{"compound": "thermal ALD of ruthenium films on Ru(0001) from RuOF4, with Zn(C2H5)2 as the second reactant", "system": "doses: 10 Pa for 2 s then 100 Pa for 10 s, with 5 s purges", "method": "a mean-field microkinetic model on r2SCAN+rVV10//rev-vdW-DF2 (worse than guessing on published processes)", "remark": "this model missed its lab check; no growth of Ru, with solid C favoured; that may be false, as this functional puts deposition too far uphill; the co-reactant alone keeps depositing its own metal", "net Ru loading per cycle at T = 100 °C [atoms/nm²]": 0.00}